We ran rev-vdW-DF2 on Ni_6 adsorbed on F-covered α-cristobalite SiO2(101) (4.9 F/nm²) (most stable cluster geometry obtained, surface reaction not included) (remark: the same calculation in r2SCAN+rVV10 missed its lab check; rests on an intact structure that is metastable against reacting with the surface; the program warned about an electronic state) and found that its per-atom atomization energy of the supported cluster, to free atoms and the bare surface is 2.65 eV.